Computed values

At the harmonic transition-state theory on rev-vdW-DF2 level, the dissociation step *CHC → *CH + *C on the (110) facet of Mo (remark: this method missed its lab check on barriers) shows a log₁₀ of the forward rate constant k_f (s⁻¹) at 200 °C of -0.3, a log₁₀ of the forward rate constant k_f (s⁻¹) at 300 °C of 2.1, a log₁₀ of the forward rate constant k_f (s⁻¹) at 400 °C of 3.8 and a log₁₀(k_−1/s⁻¹), reverse step, per site with θ = 1 for each reacting adsorbate, T = 300 °C of 1.3. According to harmonic transition-state theory on r²SCAN+rVV10//rev-vdW-DF2, the loss of one H atom from adsorbed CH3CH2I to the Cu(111) surface, leaving CH3CHI* and H* (remark: the same calculation in rev-vdW-DF2 missed its lab check on barriers) has a log₁₀ of the forward rate constant k_f (s⁻¹) at 200 °C of -0.8, a log₁₀ of the forward rate constant k_f (s⁻¹) at 300 °C of 1.5, a log₁₀ of the forward rate constant k_f (s⁻¹) at 400 °C of 3.2, a log₁₀(k_−1/s⁻¹), reverse step, per site with θ = 1 for each reacting adsorbate, T = 300 °C of 5.3 and a log10 of the reactive uptake coefficient per gas-surface collision at T = 300 °C of -7.1. According to harmonic transition-state theory on r²SCAN+rVV10//rev-vdW-DF2, the elementary step H2* + I* → HI* + H* on TiN(100) with mixed N/Ti termination (remark: the same calculation in rev-vdW-DF2 missed its lab check on barriers; no saddle, and the path may rise further) has a lg(k_f/s⁻¹) at 200 °C, site-normalised, unit coverages of -7.7, a lg(k_f/s⁻¹) at 300 °C, site-normalised, unit coverages of -4.2, a lg(k_f/s⁻¹) at 400 °C, site-normalised, unit coverages of -1.8 and a log₁₀(k_−1/s⁻¹), reverse step, per site with θ = 1 for each reacting adsorbate, T = 300 °C of 13.0. According to harmonic transition-state theory on r²SCAN+rVV10//rev-vdW-DF2, the Al(C2H5)I* → AlI* + C2H5* reaction on aluminum-terminated γ-TiAl(110) (remark: the same calculation in rev-vdW-DF2 missed its lab check on barriers; the slab's lower magnetic state isn't used) has a log₁₀ of the forward rate constant k_f (s⁻¹) at 200 °C of 8.2, a log₁₀ of the forward rate constant k_f (s⁻¹) at 300 °C of 8.9, a log₁₀ of the forward rate constant k_f (s⁻¹) at 400 °C of 9.4 and a log₁₀(k_−1/s⁻¹), reverse step, per site with θ = 1 for each reacting adsorbate, T = 300 °C of 11.9. At the harmonic transition-state theory on optB88-vdW//rev-vdW-DF2 level, splitting of chemisorbed TaI4 into adsorbed TaI3 and an iodine adatom on Si-terminated TaSi2(10-12) (remark: the same calculation in rev-vdW-DF2 missed its lab check on barriers) shows a log₁₀ of the forward rate constant k_f (s⁻¹) at 200 °C of 12.2, a log₁₀ of the forward rate constant k_f (s⁻¹) at 300 °C of 12.2 and a log₁₀ of the forward rate constant k_f (s⁻¹) at 400 °C of 12.2. According to harmonic transition-state theory on rev-vdW-DF2, the reaction RhCp(CO)2* → Rh(cyclo[CCHCHCHCH])(CO)2* + H* on Rh(211) (remark: this method missed its lab check on barriers; a bond is so stretched that an adsorbate may be little more than its pieces; the barrier may be too low, as DFT didn't follow the whole path; it probably has a faster way to split) has a log₁₀ of the forward rate constant k_f (s⁻¹) at 200 °C of 8.5, a log₁₀ of the forward rate constant k_f (s⁻¹) at 300 °C of 9.3 and a log₁₀ of the forward rate constant k_f (s⁻¹) at 400 °C of 9.9. At the harmonic transition-state theory on RPBE//rev-vdW-DF2 level, the reaction CH3C(C)OH* + O* → CH3C(C)O* + OH* on the Ru(0001) surface (remark: no saddle was found on the path) shows a lg(k_f/s⁻¹) at 200 °C, site-normalised, unit coverages of 6.4, a lg(k_f/s⁻¹) at 300 °C, site-normalised, unit coverages of 7.7 and a lg(k_f/s⁻¹) at 400 °C, site-normalised, unit coverages of 8.6. According to harmonic transition-state theory on RPBE//rev-vdW-DF2, splitting of chemisorbed Al(CH3)F into adsorbed Al(CH3) and a fluorine adatom on Al-terminated Al3Ti(110) has a log₁₀ of the forward rate constant k_f (s⁻¹) at 200 °C of 7.9, a log₁₀ of the forward rate constant k_f (s⁻¹) at 300 °C of 8.8, a log₁₀ of the forward rate constant k_f (s⁻¹) at 400 °C of 9.5 and a log₁₀(k_−1/s⁻¹), reverse step, per site with θ = 1 for each reacting adsorbate, T = 300 °C of 11.8.